DFT results

| Crystal | System | Theory | Remark | ¹¹⁵In nuclear quadrupole coupling constant (C_Q) [MHz] | EFG tensor asymmetry |
|---|---|---|---|---|---|
| amorphous InGaZnO4 with a low mass density of 5.24 g cm⁻³ | In atom (bonded to 5 O; to 6 O without the defect; 3.57 Å from the defect) at interstitial H (charge -1; as a hydroxyl; nearest metals Ga at 2.4 Å, Zn at 2.5 Å, Ga at 2.6 Å, Zn at 2.6 Å and Zn at 3.0 Å) | DFT (r2SCAN) | such values missed their lab check, which had only other elements; a learned potential made the glass; metals trap two of the electrons, and in HSE06 such forms are almost never as stable as charge +1; includes a lasting rearrangement of the glass | -244 | 0.89 |